Computed values

harmonic transition-state theory on rev-vdW-DF2 gives the elementary step H2O2_ad → 2 OH_ad on Rh(111) with a Cl precoverage of 6.0 × 10¹⁴ atoms/cm² (surface cell area 1.01 nm²) (remark: this method missed its lab check on clean surfaces' barriers; the saddle has no imaginary mode on a rigid slab; any barrier to entering the layer is left out; the saddle is mainly another motion than the bond's breaking) a log10 of the reaction probability per collision from the gas (300 °C, if the layer doesn't block it) of -0.2.
harmonic transition-state theory on r2SCAN+rVV10//rev-vdW-DF2 predicts that HCHO* → HCO* + H* on EtCp-precovered Mo(110) (2.3 EtCp/nm²) (surface cell area 1.75 nm²) (remark: the same calculation in rev-vdW-DF2 missed its lab check on clean surfaces' barriers; any barrier to entering the layer is left out) has a log10 of the reaction probability per collision from the gas (300 °C, if the layer doesn't block it) of 0.0.
harmonic transition-state theory on RPBE//rev-vdW-DF2 predicts that the decomposition of Al(CH3)3* to Al(CH3)2* + CH3* on Br-covered Al/Sc-terminated Al3Sc(111) at 7.7 Br/nm² (surface cell area 1.16 nm²) (remark: may be too fast, as any rise to the separated fragments isn't counted) has a log10 of the reaction probability per collision from the gas (300 °C, if the layer doesn't block it) of -33.9.
harmonic transition-state theory on RPBE//rev-vdW-DF2 gives the reaction Cu(hfac)(cod)* → Cu(hfac)* + cod* on Al-terminated θ-CuAl2(001) precovered with 1.6 hfac per nm² (1.83 nm² cell, cod: 1,5-cyclooctadiene, hfac: hexafluoroacetylacetonate) (remark: the barrier may be far too high, as the path may not begin at the reactant's lowest pose; the surface itself rearranges; the layer rearranges into a higher form than its reference, and a lower one may exist; may be too fast, as any rise to the separated fragments isn't counted; further bonds break past the saddle) a log10 of the reaction probability per collision from the gas (300 °C, if the layer doesn't block it) of -21.1.
harmonic transition-state theory on RPBE//rev-vdW-DF2 gives the reaction N2H4* → 2 NH2* on Ru(0001) precovered with 1.3 dmbd per nm² (1.59 nm² cell, dmbd: 2,3-dimethylbutadiene) (remark: any barrier to entering the layer is left out) a log10 of the reaction probability per collision from the gas (300 °C, if the layer doesn't block it) of -3.1.
harmonic transition-state theory on r2SCAN+rVV10//rev-vdW-DF2 gives the reaction SiH3Cl* → SiH2Cl* + H* on Si-terminated MnP-type RhSi(011) (axes b < a < c) precovered with 10.1 F per nm² (1.58 nm² cell) (remark: the same calculation in rev-vdW-DF2 missed its lab check on clean surfaces' barriers; the layer has a lower arrangement that the search missed; the saddle has no imaginary mode on a rigid slab; the surface itself rearranges; counts from the reactant's rearranged layer; may include a further rebuilding of the surface; any barrier to entering the layer is left out; the saddle is mainly another motion than the bond's breaking) a log10 of the reaction probability per collision from the gas (300 °C, if the layer doesn't block it) of -0.1.
harmonic transition-state theory on r2SCAN+rVV10//rev-vdW-DF2 predicts that the reaction H2O2* → 2 OH* on Ir(111) precovered with 1.9 hfac per nm² (1.61 nm² cell, hfac: hexafluoroacetylacetonate) (remark: the same calculation in rev-vdW-DF2 missed its lab check on clean surfaces' barriers; the saddle has no imaginary mode on a rigid slab; any barrier to entering the layer is left out; the saddle is mainly another motion than the bond's breaking) has a log10 of the reaction probability per collision from the gas (300 °C, if the layer doesn't block it) of 0.0.
harmonic transition-state theory on r2SCAN+rVV10//rev-vdW-DF2 gives the HI* → H* + I* step on Si-terminated TaSi2(10-12) carrying a preadsorbed iodine density of 6.5 per nm² (surface cell area 1.53 nm²) (remark: the same calculation in rev-vdW-DF2 missed its lab check on clean surfaces' barriers; the barrier may be too high, as the path starts above the reactants' lowest state; the layer rearranges into a higher form than its reference, and a lower one may exist; the search may have missed a lower arrangement of the layer) a log10 of the reaction probability per collision from the gas (300 °C, if the layer doesn't block it) of -10.4.
harmonic transition-state theory on r2SCAN+rVV10//rev-vdW-DF2 predicts that the reaction Si3H8* → SiH3SiHSiH3* + H* on Si-terminated C54-TiSi2(111) precovered with 4.4 CH3CH(CH3)O per nm² (1.36 nm² cell) (remark: the same calculation in rev-vdW-DF2 missed its lab check on clean surfaces' barriers; the layer has a lower arrangement that the search missed; the surface itself rearranges; counts from the reactant's rearranged layer; the top may be too high, as its layer is in a higher form than the reactant's; the search may have missed a lower arrangement of the layer) has a log10 of the reaction probability per collision from the gas (300 °C, if the layer doesn't block it) of -19.7.
harmonic transition-state theory on r2SCAN+rVV10//rev-vdW-DF2 gives dissociation of adsorbed MoO2Br2 into MoO2Br* and Br* on Si-terminated Mo3Si(110) bearing 3.7 N(CH3)2 per nm² (surface cell area 1.35 nm²) (remark: the same calculation in rev-vdW-DF2 missed its lab check on clean surfaces' barriers; the barrier may be too high, as the path starts above the reactants' lowest state; the layer rearranges into a higher form than its reference, and a lower one may exist; the search may have missed a lower arrangement of the layer; may be too fast, as any rise to the separated fragments isn't counted) a log10 of the reaction probability per collision from the gas (300 °C, if the layer doesn't block it) of 0.0.
harmonic transition-state theory on rev-vdW-DF2 gives surface reaction SiH3CH3* → CH3* + SiH3* over Si-terminated tetragonal MoSi2(112) pre-covered by 16.9 Si atoms per square nanometre (surface cell area 1.24 nm²) (remark: this method missed its lab check on clean surfaces' barriers; the layer has a lower arrangement that the search missed; the surface itself rearranges; counts from the reactant's rearranged layer; the top may be too high, as its layer is in a higher form than the reactant's) a log10 of the reaction probability per collision from the gas (300 °C) of -13.1.
harmonic transition-state theory on r2SCAN+rVV10//rev-vdW-DF2 gives the surface reaction AlI3_ad → AlI2_ad + I_ad on Al-terminated Al3Ti(110) in the presence of 10.0 coadsorbed Cl per nm² (surface cell area 1.4 nm²) (remark: the same calculation in rev-vdW-DF2 missed its lab check on clean surfaces' barriers; the layer has a lower arrangement that the search missed; the surface itself rearranges; may include the slab's own magnetism; may include a further rebuilding of the surface; may be too fast, as any rise to the separated fragments isn't counted) a log10 of the reaction probability per collision from the gas (300 °C, if the layer doesn't block it) of -9.3.
harmonic transition-state theory on r2SCAN+rVV10//rev-vdW-DF2 gives the surface reaction SiH3N(CH3)2_ad → SiH2N(CH3)2_ad + H_ad on Si-terminated NbSi2(10-12) in the presence of 16.3 coadsorbed F per nm² (surface cell area 1.53 nm²) (remark: the same calculation in rev-vdW-DF2 missed its lab check on clean surfaces' barriers; the layer has a lower arrangement that the search missed; the surface itself rearranges; the layer rearranges into a higher form than its reference, and a lower one may exist; may include a further rebuilding of the surface; may be too fast, as any rise to the separated fragments isn't counted) a log10 of the reaction probability per collision from the gas (300 °C, if the layer doesn't block it) of -7.0.
harmonic transition-state theory on r2SCAN+rVV10//rev-vdW-DF2 predicts that the reaction CO* → C* + O* on Si-terminated tetragonal WSi2(112) precovered with 9.6 CO per nm² (surface cell area 1.24 nm²) (remark: the same calculation in rev-vdW-DF2 missed its lab check on clean surfaces' barriers; the layer has a lower arrangement that the search missed; the surface itself rearranges; the search may have missed a lower arrangement of the layer; may include a further rebuilding of the surface; the layer is metastable) has a log10 of the reaction probability per collision from the gas (300 °C, if the layer doesn't block it) of -7.0.
harmonic transition-state theory on r2SCAN+rVV10//rev-vdW-DF2 predicts that the reaction RuO4* → RuO3* + O* on Ru/Si-terminated CsCl-type RuSi(110) with 7.2 CH3 per nm² preadsorbed (surface cell area 0.97 nm²) (remark: the same calculation in rev-vdW-DF2 missed its lab check on clean surfaces' barriers; the surface itself rearranges; no saddle, and the path may rise further; may be too fast, as any rise to the separated fragments isn't counted) has a log10 of the reaction probability per collision from the gas (300 °C, if the layer doesn't block it) of 0.0.
harmonic transition-state theory on RPBE//rev-vdW-DF2 gives the reaction Ni(iPr-dad)2* → Ni(CH3CH(CH3)NCHCHNC(CH3)CH3)(iPr-dad)* + H* on Al/Ni-terminated NiAl(110) precovered with 21.9 Ni per nm² (1.64 nm² cell, iPr-dad: 1,4-diisopropyl-1,4-diazabutadiene) (remark: may be too fast, as any rise to the separated fragments isn't counted) a log10 of the reaction probability per collision from the gas (300 °C) of -21.3.
harmonic transition-state theory on r2SCAN+rVV10//rev-vdW-DF2 gives HCl(ads) → Cl(ads) + H(ads) on Al/Co-terminated CoAl(110) with a preadsorbed Cl coverage of 7.7 nm⁻² (surface cell area 0.91 nm²) (remark: the same calculation in rev-vdW-DF2 missed its lab check on clean surfaces' barriers; any barrier to entering the layer is left out; the saddle is mainly another motion than the bond's breaking; the slab's lower magnetic state isn't used) a log10 of the reaction probability per collision from the gas (300 °C, if the layer doesn't block it) of -3.0.
harmonic transition-state theory on RPBE//rev-vdW-DF2 gives the decomposition of Co(CO)3(NO)* to Co(CO)2(NO)* + CO* on H-covered Co/Si-terminated CoSi(100) at 12.8 H/nm² (surface cell area 1.17 nm²) (remark: the layer rearranges into a higher form than its reference, and a lower one may exist; the barrier may be far too high, as the top wasn't joined to the reactant; no saddle, as the path falls straight to the products; may be too fast, as any rise to the separated fragments isn't counted) a log10 of the reaction probability per collision from the gas (300 °C, if the layer doesn't block it) of -20.7.